When Sc3Pt2Ag in P4/mmm is calculated with HSE06 hybrid DFT (remark: doubtful: it includes the strain energy of another functional's geometry), the E_form is -1.0 eV atom⁻¹. When triclinic C11H15CuCl2N2O2 in P1, no. 1 is calculated with r2SCAN+D3(BJ)-ATM, the E_form is -0.3 eV atom⁻¹.